DFT results

Task: estimate the CHGNet 0.3.0 (machine-learned potential) result for ordered CdS0.5Te0.5 in #122.
Answer: mean atomic volume 31.0 Å3/atom

Q: What does PBE+U give for Eu3N4O9Si6 in #143?
A: The maximum local spin moment is 6.740 Bohr magnetons.

Task: estimate the r2SCAN result for BaO6PbTe in #149 (remark: doubtful).
Answer: harmonic average of the effective mass of holes over crystal directions 5.503 mₑ

Task: estimate the MACE-MPA-0 (machine-learned potential) result for AlIn3NP3 in #156.
Answer: formation energy per atom -0.18 eV per atom